Within r²SCAN+rVV10 on rescaled r²SCAN geometries, H bound to the N vacancy in Ta2N in P-31m (the lowest of the inequivalent N sites, H next to 6 Ta) (remark: not checked against measurements) is found to have a binding energy of interstitial H to the vacancy (positive if they attract, without zero-point energy) of 0.68 eV and a binding energy of interstitial H to the vacancy (positive if they attract, with zero-point energy from r2SCAN) of 0.67 eV.
Within scalar-relativistic PBE0, the As + Ru system (two neutral atoms in free space) (lowest electronic state found, head-on collision, by centre-of-mass energy) (remark: not checked against measurements) is found to have a distance of closest approach (at 1000 eV) of 0.626 Å and a distance of closest approach (at 3000 eV) of 0.4528 Å.
Within rev-vdW-DF2, CH3CH2CH3 adsorbed on Si-terminated C54-TiSi2(111) (remark: this method missed its lab check on binding energies) is found to have a harmonic free energy of adsorption at 10 Pa (200 °C) of 0.77 eV, a harmonic free energy of adsorption at 10 Pa (300 °C) of 0.98 eV and a harmonic free energy of adsorption at 10 Pa (400 °C) of 1.18 eV.
Cu(Si) in zinc-blende SiGe (an ordered alloy, charge -2, spin 1/2, about Cs symmetry, nucleus: Cu with 4 Ge at 2.32 to 2.36 Å, part of the defect, 2.36 Å from the atom with the most spin) was studied in PBEsol on HSE06 geometries, where its net spin on the atom (in its Voronoi cell) equals 0.166 electrons.
Within r²SCAN ΔSCF, an O atom (of a hydroxyl; neighbours Zn at 2.09 Å (which has 4 O), In at 2.32 Å (5 O); H at 0.975 Å; 0.98 Å from the defect) at an O vacancy holding two H (charge +2; as one H on metal and a hydroxyl; the missing O was bonded to 3 In and 1 Zn; nearest metals Zn at 1.9 Å, In at 2.0 Å, In at 2.3 Å, In at 2.9 Å and Zn at 3.7 Å) in amorphous In-Ga-Zn oxide (In:Ga:Zn = 1:1:2) (remark: a learned potential made the glass; without the cell's charged background, about 0.2 eV higher per unit of positive charge) is found to have a core-level O 1s binding-energy shift (relative to its element's mean in the defect-free film) of 1.29 eV.
Within r²SCAN-D4//rev-vdW-DF2, the phase change Mo2Cl10 (solid) → Mo2Cl10 (gas) (molecular crystal, space group Pnma, 4 formula units per primitive cell) (remark: the same calculation in rev-vdW-DF2 missed its lab check on differences between like compounds; the crystal's electronic state is unsure) is found to have a static sublimation energy (no vibrations) of 110.9 kJ/mol, a sublimation enthalpy at 298 K of 106.1 kJ/mol and a D4 dispersion part of the static sublimation energy of 73.1 kJ/mol.
An In atom (neighbours O at 2.06, 2.09, 2.11, 2.11 and 2.29 Å; nearest metal Zn at 3.10 Å; 2.42 Å from the defect) at an O vacancy (charge +1; the missing O was bonded to 3 In; nearest metals In at 2.2 Å, In at 2.2 Å, In at 2.4 Å, Zn at 3.2 Å and Zn at 3.4 Å) in amorphous In-Zn oxide (In:Zn = 1:1) was studied in DFT-r2SCAN (remark: not checked against measurements; a learned potential made the glass; it may ionize in a larger cell; this method's Ga and In couplings were 30 to 70% too small in two measured radicals; the isotropic part lacks core polarization; this form is never the stable one in HSE06), where its isotropic ¹¹⁵In hyperfine coupling equals 156 MHz, its principal ¹¹⁵In hyperfine value (smallest in size) equals 150 MHz, its principal ¹¹⁵In hyperfine value (middle in size) equals 151 MHz and its principal ¹¹⁵In hyperfine value (largest in size) equals 167 MHz.
Within ωB97M-V//r²SCAN+rVV10, AlMe3 adsorbed on β-Si3N4(0001) with 6.0 F and 6.0 NH per nm² (coverage 0.67 per nm², intact) (remark: not checked against measurements; at best metastable, as a reacted form is lower in r2SCAN+rVV10) is found to have an adsorption energy (against half a free Al2Me6 molecule) of -0.25 eV.
polar orthorhombic (Pca21) ZrO2 with Ge on 6.25% of the cation sites ((001) film at 0% biaxial strain, one quasi-random Zr30Ge2O64 cell, single domain, axis 1 the long one and 3 along the polarization as counted from fluorite) was studied in DFT-PBEsol (remark: not checked against measurements), where its piezoelectric constant d33,f of a clamped film (along its normal) equals -4.81 pm/V.
V/1H-WSe2 monolayer with one upper-face Se monovacancy (one V atom, no substrate) was studied in rev-vdW-DF2 on r²SCAN+rVV10 geometries (remark: the same calculation in r2SCAN+rVV10 missed its lab check), where its binding energy (at its deepest site, against the free atom, positive if bound) equals 4.16 eV, its energy relative to the free atom (at the transition state for passing through) equals -1.51 eV, its energy relative to an adatom on the pristine sheet (at its deepest site) equals -2.40 eV and its energy relative to an adatom on the pristine sheet (at the transition state for passing through) equals 0.26 eV.
The band of the bend of NH bonded to three Ti (mixed with the skeletal bend at NH bonded to three Ti; the 3rd highest in wavenumber of 3 such; 17 modes per cell) on TiN(111), with a full layer of NH in the places of the next N (0.9 nm² cell) was studied in DFT-PBEsol (remark: not checked against measurements; an idealized termination), where its infrared intensity (per cell, field normal to the surface) equals 0.1 km/mol.
Within LAK on r²SCAN geometries, a Zn atom (bonded to 3 O and 1 H; to 4 O without the defect; 1.73 Å from the defect) at an O vacancy holding one H (charge +1; as H on metal; the missing O was bonded to 2 Ga and 1 Zn; nearest metals Ga at 1.7 Å, Zn at 1.8 Å, Ga at 2.8 Å, Zn at 3.4 Å and Ga at 3.7 Å) in amorphous InGaZnO4 of low density (5.24 g/cm³) (remark: such values missed their lab check; a learned potential made the glass; the structure isn't a minimum in HSE06; includes a lasting rearrangement of the glass) is found to have a quadrupole coupling C_Q of ⁶⁷Zn of 29.6 MHz.